Crystal	System	Theory	Remark	Result
CH<sub>3</sub>CH adsorbate on the Al/Ni-terminated NiAl(110) facet	-	rev-vdW-DF2	this method missed its lab check	formation energy w.r.t. CH<sub>4</sub>(g) + H<sub>2</sub>(g) 2.15 eV
F interstitial in amorphous In-Ga-Zn-O (In:Ga:Zn = 1:4:1)	site where it relaxes to a fluoride ion in charge state -1, F coordinated to two In atoms at 2.19 and 2.21 Å, E<sub>F</sub> at the CBM, relative to ½F<sub>2</sub>	HSE06 (relaxed in HSE06)	a learned potential made the glass; not checked against measurements; one site in one model	E<sub>f</sub> (q = -1) -3.73 eV